Relaxed structures from a DFT study of Cr at the (11-22)[1-100] symmetric tilt grain boundary in hcp Ru

They can include metastable forms and reference structures, such as a clean host or a free molecule. Learned potentials proposed many of the starting structures, and made any amorphous part.

A slab (CrRu175, net moment 1.4 μB), relaxed in r2SCAN with the first 24 atoms held:
176
Lattice="9.3673 5.0477 0 0 10.0955 0 0 0 36.82" pbc="T T F"
Ru 3.11 3.058 16.586
Ru 3.917 5.582 16.586
Ru 8.601 5.582 16.586
Ru 3.11 8.106 16.586
Ru 7.793 8.106 16.586
Ru 3.917 10.629 16.586
Ru 8.601 10.63 16.586
Ru 7.793 13.153 16.586
Ru 0.765 2.327 17.836
Ru 1.579 4.851 17.836
Ru 6.262 4.851 17.836
Ru 0.765 7.375 17.836
Ru 5.448 7.375 17.836
Ru 1.579 9.899 17.836
Ru 6.262 9.899 17.836
Ru 5.448 12.423 17.836
Ru 3.112 3.066 19.086
Ru 3.915 5.59 19.086
Ru 8.599 5.59 19.086
Ru 3.112 8.114 19.086
Ru 7.795 8.114 19.086
Ru 3.915 10.637 19.086
Ru 8.599 10.637 19.086
Ru 7.795 13.161 19.086
Ru 1.539 1.993 6.497
Ru 0.804 4.513 6.497
Ru 5.488 4.513 6.497
Ru 1.539 7.041 6.497
Ru 6.223 7.041 6.497
Ru 0.804 9.56 6.497
Ru 5.488 9.56 6.497
Ru 6.223 12.088 6.497
Ru 3.141 3.807 7.473
Ru 3.887 6.331 7.471
Ru 8.57 6.331 7.471
Ru 3.141 8.855 7.473
Ru 7.825 8.855 7.473
Ru 3.887 11.379 7.471
Ru 8.57 11.379 7.471
Ru 7.825 13.903 7.473
Ru 0.764 3.061 8.645
Ru 5.447 3.061 8.645
Ru 1.58 5.585 8.644
Ru 6.264 5.585 8.644
Ru 0.764 8.108 8.645
Ru 5.447 8.108 8.645
Ru 1.58 10.633 8.644
Ru 6.264 10.633 8.644
Ru 3.132 2.359 9.763
Ru 3.895 4.882 9.761
Ru 8.579 4.882 9.761
Ru 3.132 7.407 9.763
Ru 7.815 7.407 9.763
Ru 3.895 9.93 9.761
Ru 8.579 9.93 9.761
Ru 7.815 12.454 9.763
Ru 0.779 1.607 10.931
Ru 1.565 4.131 10.931
Ru 6.248 4.131 10.931
Ru 0.779 6.655 10.931
Ru 5.463 6.655 10.931
Ru 1.565 9.179 10.931
Ru 6.249 9.179 10.931
Ru 5.463 11.703 10.931
Ru 3.905 3.428 12.053
Ru 3.122 5.951 12.052
Ru 7.806 5.951 12.052
Ru 3.905 8.475 12.053
Ru 8.589 8.475 12.053
Ru 3.122 10.999 12.052
Ru 7.805 10.999 12.052
Ru 8.589 13.523 12.053
Ru 1.561 2.684 13.21
Ru 0.783 5.208 13.21
Ru 5.466 5.208 13.21
Ru 1.561 7.732 13.21
Ru 6.245 7.731 13.21
Ru 0.783 10.256 13.21
Ru 5.466 10.256 13.21
Ru 6.245 12.779 13.21
Ru 3.119 4.49 14.332
Ru 7.803 4.49 14.332
Ru 3.91 7.013 14.333
Ru 8.593 7.013 14.333
Ru 3.119 9.537 14.332
Ru 7.803 9.538 14.332
Ru 3.91 12.06 14.333
Ru 8.593 12.06 14.333
Ru 1.58 1.245 15.513
Ru 0.765 3.768 15.511
Ru 5.448 3.768 15.511
Ru 1.58 6.293 15.513
Ru 6.263 6.293 15.513
Ru 0.765 8.816 15.511
Ru 5.448 8.816 15.511
Ru 6.263 11.341 15.513
Ru 1.581 1.254 20.162
Ru 0.763 3.777 20.163
Ru 5.446 3.776 20.165
Ru 1.581 6.302 20.162
Ru 6.265 6.302 20.162
Ru 0.762 8.824 20.164
Ru 5.446 8.825 20.163
Ru 6.264 11.349 20.163
Ru 3.121 4.498 21.344
Ru 7.805 4.498 21.343
Ru 3.909 7.021 21.342
Ru 8.592 7.021 21.342
Ru 3.122 9.546 21.345
Ru 7.804 9.545 21.344
Ru 3.908 12.068 21.343
Ru 8.592 12.067 21.342
Ru 1.563 2.693 22.46
Ru 0.783 5.217 22.461
Ru 5.466 5.217 22.462
Ru 1.563 7.742 22.462
Ru 6.245 7.741 22.462
Ru 0.782 10.266 22.462
Ru 5.466 10.265 22.464
Ru 6.247 12.788 22.461
Ru 3.907 3.425 23.62
Ru 3.122 5.951 23.617
Ru 7.805 5.951 23.618
Ru 3.908 8.478 23.619
Ru 8.591 8.475 23.618
Ru 3.122 11.002 23.62
Ru 7.806 10.999 23.618
Ru 8.591 13.522 23.618
Ru 0.786 1.631 24.755
Ru 1.56 4.155 24.754
Ru 6.242 4.153 24.757
Ru 0.783 6.679 24.753
Ru 5.467 6.673 24.759
Ru 1.561 9.203 24.751
Ru 6.245 9.201 24.75
Ru 5.467 11.727 24.753
Ru 3.124 2.349 25.897
Ru 3.909 4.872 25.887
Ru 8.591 4.866 25.887
Ru 3.121 7.393 25.89
Ru 7.806 7.394 25.887
Ru 3.905 9.918 25.897
Ru 8.592 9.915 25.887
Ru 7.804 12.438 25.889
Ru 6.244 5.618 27.044
Ru 0.791 8.132 27.046
Ru 0.789 3.091 27.052
Ru 5.466 3.089 27.061
Ru 1.556 5.615 27.052
Ru 5.475 8.136 27.051
Ru 1.556 10.666 27.057
Ru 6.238 10.664 27.054
Ru 3.111 3.794 28.177
Ru 3.92 6.303 28.176
Ru 8.607 6.319 28.168
Ru 3.107 8.832 28.165
Ru 7.79 8.841 28.171
Ru 3.926 11.352 28.172
Ru 8.606 11.363 28.176
Ru 7.795 13.895 28.168
Ru 1.502 2.004 29.339
Ru 0.807 4.543 29.338
Ru 5.489 4.544 29.329
Ru 1.544 7.065 29.335
Ru 6.226 7.069 29.342
Ru 0.791 9.579 29.334
Ru 5.495 9.59 29.349
Ru 6.259 12.098 29.315
Ru 7.83 5.25 30.319
Ru 3.142 5.259 30.331
Ru 3.9 7.769 30.309
Ru 8.563 7.778 30.32
Ru 3.117 10.27 30.32
Ru 7.84 10.296 30.327
Ru 8.57 12.827 30.325
Cr 3.91 2.694 30.41

A slab (CrRu175, net moment 1.5 μB), relaxed in r2SCAN with the first 24 atoms held:
176
Lattice="9.3673 5.0477 0 0 10.0955 0 0 0 36.82" pbc="T T F"
Ru 3.11 3.058 16.586
Ru 3.917 5.582 16.586
Ru 8.601 5.582 16.586
Ru 3.11 8.106 16.586
Ru 7.793 8.106 16.586
Ru 3.917 10.629 16.586
Ru 8.601 10.63 16.586
Ru 7.793 13.153 16.586
Ru 0.765 2.327 17.836
Ru 1.579 4.851 17.836
Ru 6.262 4.851 17.836
Ru 0.765 7.375 17.836
Ru 5.448 7.375 17.836
Ru 1.579 9.899 17.836
Ru 6.262 9.899 17.836
Ru 5.448 12.423 17.836
Ru 3.112 3.066 19.086
Ru 3.915 5.59 19.086
Ru 8.599 5.59 19.086
Ru 3.112 8.114 19.086
Ru 7.795 8.114 19.086
Ru 3.915 10.637 19.086
Ru 8.599 10.637 19.086
Ru 7.795 13.161 19.086
Ru 1.587 1.966 6.492
Ru 0.8 4.468 6.491
Ru 5.491 4.512 6.482
Ru 1.54 7.044 6.502
Ru 6.234 7.044 6.495
Ru 0.795 9.562 6.497
Ru 5.479 9.557 6.502
Ru 6.227 12.089 6.498
Ru 3.85 11.394 7.442
Cr 3.163 3.84 7.453
Ru 8.566 6.331 7.473
Ru 3.893 6.353 7.482
Ru 3.142 8.862 7.47
Ru 7.832 8.857 7.474
Ru 8.572 11.38 7.471
Ru 7.829 13.898 7.47
Ru 0.783 3.052 8.649
Ru 5.438 3.056 8.637
Ru 1.578 5.585 8.632
Ru 6.26 5.579 8.64
Ru 0.764 8.111 8.647
Ru 5.457 8.111 8.647
Ru 6.262 10.634 8.649
Ru 1.578 10.623 8.653
Ru 3.122 2.35 9.772
Ru 3.893 4.885 9.764
Ru 8.578 4.881 9.762
Ru 3.13 7.397 9.759
Ru 7.82 7.405 9.758
Ru 3.901 9.927 9.764
Ru 8.581 9.928 9.757
Ru 7.812 12.452 9.761
Ru 0.778 1.607 10.934
Ru 1.568 4.129 10.93
Ru 6.245 4.132 10.928
Ru 0.779 6.654 10.933
Ru 5.466 6.66 10.931
Ru 1.563 9.175 10.93
Ru 6.249 9.176 10.93
Ru 5.464 11.702 10.931
Ru 3.906 8.475 12.05
Ru 3.122 10.996 12.046
Ru 3.907 3.429 12.055
Ru 7.805 5.949 12.051
Ru 3.12 5.953 12.055
Ru 8.589 8.475 12.053
Ru 7.806 10.999 12.05
Ru 8.589 13.522 12.052
Ru 1.561 2.686 13.211
Ru 0.782 5.208 13.208
Ru 5.466 5.209 13.209
Ru 1.562 7.729 13.208
Ru 6.246 7.732 13.212
Ru 0.783 10.256 13.212
Ru 5.467 10.257 13.212
Ru 6.245 12.78 13.209
Ru 3.12 4.489 14.33
Ru 7.803 4.49 14.331
Ru 3.909 7.014 14.334
Ru 8.593 7.013 14.333
Ru 3.119 9.54 14.33
Ru 7.803 9.537 14.331
Ru 3.909 12.061 14.333
Ru 8.594 12.06 14.333
Ru 1.58 1.245 15.513
Ru 0.765 3.768 15.511
Ru 5.448 3.769 15.511
Ru 1.58 6.294 15.513
Ru 6.263 6.293 15.512
Ru 0.765 8.817 15.51
Ru 5.448 8.817 15.51
Ru 6.264 11.341 15.514
Ru 1.581 1.254 20.162
Ru 0.763 3.777 20.164
Ru 5.447 3.777 20.163
Ru 1.581 6.302 20.162
Ru 6.264 6.302 20.162
Ru 0.762 8.825 20.164
Ru 5.446 8.825 20.164
Ru 6.264 11.349 20.162
Ru 3.121 4.498 21.344
Ru 7.805 4.498 21.344
Ru 3.908 7.021 21.343
Ru 8.592 7.021 21.343
Ru 3.121 9.545 21.344
Ru 7.805 9.545 21.344
Ru 3.908 12.069 21.343
Ru 8.592 12.069 21.343
Ru 1.563 2.693 22.461
Ru 0.782 5.217 22.462
Ru 5.466 5.217 22.462
Ru 1.563 7.74 22.461
Ru 6.247 7.74 22.461
Ru 0.782 10.265 22.462
Ru 5.466 10.265 22.462
Ru 6.247 12.788 22.461
Ru 3.906 3.427 23.618
Ru 3.122 5.951 23.62
Ru 7.806 5.951 23.62
Ru 3.906 8.475 23.619
Ru 8.59 8.475 23.619
Ru 3.122 10.999 23.62
Ru 7.806 10.999 23.62
Ru 8.59 13.523 23.618
Ru 0.784 1.631 24.754
Ru 1.56 4.155 24.753
Ru 6.243 4.155 24.753
Ru 0.784 6.679 24.754
Ru 5.467 6.679 24.754
Ru 1.56 9.203 24.753
Ru 6.243 9.203 24.753
Ru 5.467 11.727 24.754
Ru 3.12 2.345 25.89
Ru 3.908 4.868 25.89
Ru 8.591 4.868 25.89
Ru 3.12 7.392 25.89
Ru 7.804 7.392 25.89
Ru 3.908 9.916 25.89
Ru 8.592 9.916 25.89
Ru 7.804 12.44 25.89
Ru 0.791 3.091 27.051
Ru 5.474 3.091 27.051
Ru 1.554 5.615 27.052
Ru 6.238 5.615 27.052
Ru 0.791 8.139 27.051
Ru 5.474 8.139 27.051
Ru 1.554 10.663 27.052
Ru 6.238 10.663 27.052
Ru 3.105 3.794 28.171
Ru 3.923 6.319 28.172
Ru 8.607 6.319 28.172
Ru 3.105 8.842 28.171
Ru 7.789 8.842 28.171
Ru 3.923 11.366 28.172
Ru 8.607 11.367 28.172
Ru 7.789 13.89 28.171
Ru 1.545 2.014 29.344
Ru 0.8 4.538 29.342
Ru 5.484 4.538 29.342
Ru 1.546 7.061 29.344
Ru 6.229 7.061 29.344
Ru 0.8 9.586 29.342
Ru 5.484 9.586 29.342
Ru 6.229 12.109 29.344
Ru 3.881 2.729 30.319
Ru 3.148 5.249 30.32
Ru 7.832 5.249 30.32
Ru 3.881 7.777 30.319
Ru 8.564 7.777 30.319
Ru 3.148 10.297 30.32
Ru 7.832 10.297 30.32
Ru 8.564 12.825 30.319
